Computed values

Calculations on Ge3S4Se2 (P-3m1) with PBE+D3(BJ) yield a density of 4.576 g/cm³, a mean distance to the nearest neighbour of 2.468 Å, a lattice constant a of 3.469 Å, a lattice constant c of 17.55 Å and a mean distance from the Ge site to its 6 nearest neighbours of 2.469 Å.
With PBE, we obtain for Sb (P4/mmm) a density of 6.726 g/cm³, a mean distance to the nearest neighbour of 3.093 Å, a lattice constant a of 3.118 Å, a lattice constant c of 3.093 Å and a mean distance from the Sb site to its first shell of neighbours of 3.659 Å. Measurements on Sb (grey, R-3m) find a density of 6.69 g/cm³.
With PBEsol, we obtain for TiCo (No. 221) a density of 6.975 g/cm³, a mean distance to the nearest neighbour of 2.547 Å, a lattice constant a of 2.941 Å and a mean distance from the Ti site to its 8 nearest neighbours of 2.547 Å. Experimentally, it has a = 3 Å (cP2).
With LDA, we obtain for CuAu-ordered GaP$_{0.5}$As$_{0.5}$ (No. 115) a density of 4.910 g/cm³ and a mean distance to the nearest neighbour of 2.366 Å.
With r2SCAN, we obtain for Cs2PbBrI5 (I4mm) a density of 4.812 g/cm³, a mean distance to the nearest neighbour of 3.195 Å, a lattice constant a of 8.309 Å, a lattice constant c of 11.87 Å and a mean distance from the Pb site to its 6 nearest neighbours of 2.947 Å.
Calculations on Mg$_{2}$CdO$_{3}$ (No. 156) with PBE yield a density of 4.220 g/cm³, a mean distance to the nearest neighbour of 2.019 Å, a lattice constant a of 3.357 Å, a lattice constant c of 8.429 Å and a mean distance from the Mg site to its 4 nearest neighbours of 2.020 Å.
Calculations on ordered CdS$_{0.5}$Se$_{0.5}$ (No. 156) with PBE yield a density of 4.981 g/cm³, a mean distance to the nearest neighbour of 2.610 Å, a lattice constant a of 4.293 Å, a lattice constant c of 14.03 Å and a mean distance from the Cd site to its 4 nearest neighbours of 2.630 Å.
Calculations on Pd (+2% biaxial strain in the (001) plane) with PBEsol yield a density of 12.05 g/cm³, a mean distance to the nearest neighbour of 2.726 Å, a shortest distance from Pd to its first shell of neighbours of 2.726 Å, a longest distance from Pd to its first shell of neighbours of 2.795 Å and a strain normal to the (001) plane of -3.063 %. Measurements on unstrained Pd (Fm-3m) find a density of 12 g/cm³ (near STP).
With r2SCAN, we obtain for TiGe (No. 216) a density of 4.054 g/cm³, a mean distance to the nearest neighbour of 2.521 Å, a lattice constant a of 5.823 Å and a mean distance from the Ti site to its 4 nearest neighbours of 2.521 Å. In experiments on TiGe (orthorhombic, Pmm2), the density is 5.86 g/cm³.
With PBEsol, we obtain for B3NPAs (P3m1) a density of 4.070 g/cm³, a mean distance to the nearest neighbour of 1.799 Å, a lattice constant a of 3.083 Å, a lattice constant c of 7.553 Å and a mean distance from the B site to its first shell of neighbours of 1.881 Å.
Calculations on SnCoNb (No. 216) (-0.75% biaxial strain in the (001) plane) with PBEsol yield a density of 8.880 g/cm³, a mean distance to the nearest neighbour of 2.542 Å, a shortest distance from Co to its first shell of neighbours of 2.542 Å, a longest distance from Co to its first shell of neighbours of 2.542 Å and a strain normal to the (001) plane of 0.486 %. In the lab, unstrained SnCoNb (half-Heusler, F-43m) shows a density of 8.51 g/cm³ (polycrystal, 99.86% dense, spark plasma sintered, Archimedes).
With PBEsol, we obtain for Zn$_{2}$Sb (No. 129) a density of 7.497 g/cm³, a mean distance to the nearest neighbour of 2.687 Å, a lattice constant a of 4.001 Å, a lattice constant c of 6.989 Å and a mean distance from the Zn site to its first shell of neighbours of 2.842 Å.
Calculations on MoRu$_{2}$HfO$_{8}$ (No. 10) with PBEsol yield a density of 7.557 g/cm³, a mean distance to the nearest neighbour of 1.966 Å, a lattice constant a of 4.671 Å, a lattice constant b of 3.063 Å, a lattice constant c of 9.286 Å and a β of the conventional cell of 90.68 °.
With PBEsol, we obtain for Pt$_{6}$FeMn (No. 225) (remark: not the ground state) a density of 18.45 g/cm³, a mean distance to the nearest neighbour of 2.732 Å, a lattice constant a of 7.727 Å and a mean distance from the Pt site to its 12 nearest neighbours of 2.732 Å.
With PBEsol, we obtain for BiFe$_{2}$ScO$_{6}$ (No. 146) a density of 7.012 g/cm³, a mean distance to the nearest neighbour of 1.983 Å, a lattice constant a of 5.276 Å, a lattice constant c of 13.60 Å and a mean distance from the Fe site to its 6 nearest neighbours of 1.975 Å.
Calculations on HgSrO$_{2}$ (No. 62) with r2SCAN yield a density of 8.404 g/cm³, a mean distance to the nearest neighbour of 2.287 Å, a lattice constant a of 6.218 Å, a lattice constant b of 3.427 Å, a lattice constant c of 11.88 Å and a mean distance from the Hg site to its 4 nearest neighbours of 2.314 Å.